Calculated properties

crystal, space group, system, functional, remark, result
hexagonal GaZnHf4C2, P-6m2, -, DFT-HSE06, -, formation enthalpy -0.7 eV/atom
HfTiZnIn, P4mm, -1.2% biaxial strain in the (001) plane, DFT-HSE06, -, lowest ω_opt(Γ) (< 0 if imaginary) 93.57 cm^-1
hexagonal AlPd3, P63/mmc, -, EAM (force field), -, bulk modulus 146 GPa
tetragonal ZnAl2GeN4, I-4, -, DFT-HSE06, -, formation enthalpy -0.9 eV/atom
orthorhombic GaAlNb2Zr2, Cmcm, -, mBEEF, doubtful: the cell and its end members may not have kept one structure, mixing enthalpy with respect to I4/mmm ZrNbGa and I4/mmm ZrNbAl 1.518 meV per atom
AuInPd, F-43m, -, DFT-PBEsol, -, atomic volume 20 Å^3/atom
monoclinic Pt6VTiSc4, C2/m, -, r²SCAN+rVV10, -, atomic volume 17 Å^3/atom
α-silver aluminum oxide, -, +2.4% biaxial strain in the (10-10) plane, DFT-PBEsol, -, total (electronic + ionic) dielectric constant 11
MgNiP, I4/mmm, -, r²SCAN+rVV10, -, computed VBM–CBM gap 0.0 eV
BaHfAu2Ga2, Amm2, -, r²SCAN+SOC, -, DOS near EF (about ±0.4 eV) 0.378 states/eV per atom
monoclinic Ag2CS3, P21/m, -, DFT-PBEsol, -, formation enthalpy 0.1 eV/atom
trigonal Al5GaN3As3, P3m1, -, WC, doubtful: it includes the strain energy of another functional's geometry, formation enthalpy -0.5 eV/atom
Pt5In, P-62m, -, DFT-PBEsol, -, DOS near EF (about ±0.2 eV) 1.085 states/eV per atom
orthorhombic Si7C, Pmm2, +2.4% uniaxial strain along [010], mBEEF, -, atomic volume 17 Å^3/atom
orthorhombic ordered Sn0.5Ge0.4Si0.1, Imm2, -, DFT-PBEsol, -, lowest ω_opt(Γ) (< 0 if imaginary) 33.95 cm^-1
Sn3C, R-3m, -, BEEF-vdW, -, atomic volume 22 Å^3/atom